B2GP-PLYP-D3(BJ)//ωB97X-D3(BJ) run on gas-phase dissociative ionization e⁻ + Ge(NHMe)(NEtMe) → Ge(NEtMe)⁺ + NHMe + 2 e⁻ (remark: not checked against measurements) finished: thermodynamic threshold energy at 0 K = 9.51 eV
B2GP-PLYP-D3(BJ)//ωB97X-D3(BJ) run on gas-phase dissociative electron attachment e⁻ + GeF4(NCMe) → GeF3(NCMe) + F⁻, NCMe: acetonitrile (remark: not checked against measurements) finished: thermodynamic threshold energy at 0 K = 1.92 eV
r2SCAN-D4//ωB97X-D3(BJ) run on fragmentation of a free TaF molecule into the Ta⁻ anion and atomic fluorine upon electron capture (remark: not checked against measurements; includes a large, rough spin-orbit shift; an atom's spin-orbit lowering may be too small) finished: thermodynamic threshold energy at 0 K = 5.80 eV
r2SCAN-D4//ωB97X-D3(BJ) run on the gas-phase ion-pair formation e⁻ + La(OH)3 → La(OH)2⁺ + OH⁻ + e⁻ (remark: not checked against measurements) finished: thermodynamic threshold energy at 0 K = 8.35 eV
ωB97M-V//ωB97X-D3(BJ) run on gas-phase dissociative ionization e⁻ + SnH(vinyl) → Sn(vinyl) + H⁺ + 2 e⁻ (remark: not checked against measurements) finished: thermodynamic threshold energy at 0 K = 16.07 eV
PBE0-D3(BJ)//ωB97X-D3(BJ) run on the gas-phase ion-pair formation e⁻ + Sb(NH2) → Sb⁺ + NH2⁻ + e⁻ (remark: not checked against measurements; a ground state's spin is unsure; an atom's spin-orbit lowering may be too small) finished: thermodynamic threshold energy at 0 K = 10.55 eV
B2GP-PLYP-D3(BJ)//ωB97X-D3(BJ) run on gas-phase dissociative ionization e⁻ + AlCl(OtBu) → AlCl⁺ + OtBu + 2 e⁻ (remark: not checked against measurements) finished: thermodynamic threshold energy at 0 K = 12.15 eV
B2GP-PLYP-D3(BJ)//ωB97X-D3(BJ) run on gas-phase ion-pair formation e⁻ + TaCl4(OSiMe3) → TaCl4⁻ + OSiMe3⁺ (rearranged) + e⁻ (remark: not checked against measurements; a ground state's spin is unsure) finished: thermodynamic threshold energy at 0 K = 9.33 eV
ωB97M-V//ωB97X-D3(BJ) run on gas-phase ion-pair formation e⁻ + Ga(OEt)3 → Ga(OEt)2⁻ + OEt⁺ (rearranged) + e⁻ (remark: not checked against measurements) finished: thermodynamic threshold energy at 0 K = 7.65 eV
CCSD(T)//ωB97X-D3(BJ) run on the gas-phase dissociative ionization e⁻ + SeH(NHMe) → SeH + NHMe⁺ (rearranged) + 2 e⁻ (remark: not checked against measurements) finished: thermodynamic threshold energy at 0 K = 8.15 eV
B2GP-PLYP-D3(BJ)//ωB97X-D3(BJ) run on ion-pair production in the gas phase (e + AlCl₂(PH₃) → AlCl(PH₃)⁺ + Cl⁻ + e) (remark: not checked against measurements) finished: thermodynamic threshold energy at 0 K = 7.38 eV
PBE0-D3(BJ)//ωB97X-D3(BJ) run on the gas-phase dissociative electron attachment e⁻ + Hf(OMe)3(SMe) → Hf(OMe)2(SMe) + OCH3⁻ (remark: not checked against measurements) finished: thermodynamic threshold energy at 0 K = 3.61 eV
PBE0-D3(BJ)//ωB97X-D3(BJ) run on gas-phase RhH(CO)₂⁺ production via e⁻ + RhH(CO)₃ → RhH(CO)₂⁺ + CO + 2e⁻ (remark: not checked against measurements) finished: thermodynamic threshold energy at 0 K = 9.65 eV
CCSD(T)//ωB97X-D3(BJ) run on the gas-phase dissociative electron attachment e⁻ + MoCl2(CO)2 → MoCl2(CO)⁻ + CO (remark: not checked against measurements) finished: thermodynamic threshold energy at 0 K = -0.86 eV
B2GP-PLYP-D3(BJ)//ωB97X-D3(BJ) run on gas-phase dissociative electron attachment e⁻ + Zr(NH2)2(NMe2)2 → Zr(NH2)2(NMe2) + NMe2⁻ (remark: not checked against measurements) finished: thermodynamic threshold energy at 0 K = 3.35 eV
r2SCAN-D4//ωB97X-D3(BJ) run on the gas-phase dissociative electron attachment e⁻ + Si(allyl)F3 → SiF3 + allyl⁻ (remark: not checked against measurements) finished: thermodynamic threshold energy at 0 K = 2.89 eV
CCSD(T)//ωB97X-D3(BJ) run on gas-phase dissociative electron attachment e⁻ + Se(iPr) → Se + iPr⁻ (remark: not checked against measurements) finished: thermodynamic threshold energy at 0 K = 2.75 eV
PBE0-D3(BJ)//ωB97X-D3(BJ) run on gas-phase dissociative ionization e⁻ + Rh(hfac)(C2H4)2 → Rh(hfac)(C2H4) + C2H4⁺ + 2 e⁻, hfac: hexafluoroacetylacetonato (remark: not checked against measurements) finished: thermodynamic threshold energy at 0 K = 12.02 eV
PBE0-D3(BJ)//ωB97X-D3(BJ) run on ion-pair production in the gas phase (e + WO₂(OH) → WO(OH)⁺ + O⁻ + e) (remark: not checked against measurements) finished: thermodynamic threshold energy at 0 K = 13.77 eV
B2GP-PLYP-D3(BJ)//ωB97X-D3(BJ) run on electron-induced ion-pair dissociation of gaseous SF₅Br into F⁻ and a weakly bound SF₄Br⁺ complex (remark: not checked against measurements) finished: thermodynamic threshold energy at 0 K = 9.35 eV
PBE0-D3(BJ)//ωB97X-D3(BJ) run on gas-phase dissociative ionization e⁻ + GaH(OMe) → GaH⁺ + OCH3 + 2 e⁻ (remark: not checked against measurements) finished: thermodynamic threshold energy at 0 K = 10.61 eV
PBE0-D3(BJ)//ωB97X-D3(BJ) run on gas-phase dissociative ionization e⁻ + In(MeCp) → In⁺ + MeCp + 2 e⁻ (remark: not checked against measurements) finished: thermodynamic threshold energy at 0 K = 8.82 eV
ωB97M-V//ωB97X-D3(BJ) run on gas-phase ion-pair formation e⁻ + SiH2(OSiMe3) → SiH(OSiMe3)⁺ + H⁻ + e⁻ (remark: not checked against measurements) finished: thermodynamic threshold energy at 0 K = 9.49 eV
CCSD(T)//ωB97X-D3(BJ) run on the gas-phase dissociative ionization e⁻ + BMe(NH2) → B(NH2)⁺ + CH3 + 2 e⁻ (remark: not checked against measurements) finished: thermodynamic threshold energy at 0 K = 11.89 eV